At the r2SCAN+rVV10 level, Sr:Hf0.5Zr0.5O2 in the antipolar Pbca phase, 6.25 cation% Sr, with compensating V_O on 3.12% of O sites (epitaxial constraint: polar phase (111), biaxial strain -2%, orientation of lowest energy for this phase, 1 SQS, Hf15Zr15Sr2O62) shows a mean net Bader charge of Sr of 1.60 e, a mean net Bader charge of Hf of 2.71 e, a mean net Bader charge of Zr of 2.67 e and a mean net Bader charge of O of -1.35 e.
According to r2SCAN+rVV10, ZrO2 in the antipolar Pbca structure, dual-substituted on the cation sublattice with 6.25% Sr and 6.25% Mo (zero pressure, one Zr28Sr2Mo2O64 SQS) has a mean net Bader charge of Sr of 1.59 e, a mean net Bader charge of Zr of 2.68 e, a mean net Bader charge of Mo of 2.85 e and a mean net Bader charge of O of -1.31 e.
According to r2SCAN+rVV10, polar orthorhombic (Pca21) ZrO2 with Sr on 6.25% of the cation sites and compensating vacancies on 3.12% of the O sites (epitaxial constraint: polar phase (001), biaxial strain -2%, orientation of lowest energy for this phase, 1 SQS, Zr30Sr2O62) has a mean net Bader charge of Sr of 1.60 e, a mean net Bader charge of Zr of 2.68 e and a mean net Bader charge of O of -1.35 e.